Simulation summary

We ran HSE06 on the F$_{\mathrm{N}}$–Mn$_{\mathrm{Ga}}$ complex in wurtzite gallium nitride (charge +2, spin 2, about Cs symmetry, nucleus: Mn with 3 N at 1.90 to 1.92 Å and 1 F at 2.29 Å, part of the defect and with the most spin) (remark: transition-metal guests' couplings missed their lab check; the orbital term is left out, and may be large) and found that its principal ⁵⁵Mn hyperfine value (smallest in size) is -10.8 MHz, its principal ⁵⁵Mn hyperfine value (middle in size) is -34.7 MHz, its principal ⁵⁵Mn hyperfine value (largest in size) is 39.7 MHz and its core-polarization part of the isotropic ⁵⁵Mn hyperfine coupling is -237 MHz.